Simulation summary

δ-ZnCl2(010)/sodalite-type Ca4Al6O13(100) / r²SCAN+rVV10 / W_sep: 1.17 J m⁻² / shortest nearest-neighbour distance across the interface: 1.89 angstrom / interface dipole Δ: 2.23 eV
VIr3 on ZnO(0001) / r²SCAN with HSE06 band edges (remark: this method failed its lab check) / E_c − E_F at the interface: -0.75 eV / E_F − E_v at the interface: 3.25 eV
I-42d CuAlS2(110) on P-4m2 InGaSb2(100) [zincblende (110)] / r²SCAN+rVV10 with HSE06 band edges / barrier height for holes going from CuAlS2 to InGaSb2: -1.23 eV / barrier height for electrons going from InGaSb2 to CuAlS2: 1.79 eV
NiSi2 in contact with InGaP2(110) / r²SCAN with HSE06 band edges (remark: this method failed a lab check: a barrier's change between two contacts on one III–V crystal; this method failed a lab check: a barrier's change between two nitrides or other such compounds on Si or Ge) / E_c − E_F at the interface: 0.88 eV / E_F − E_v at the interface: 0.85 eV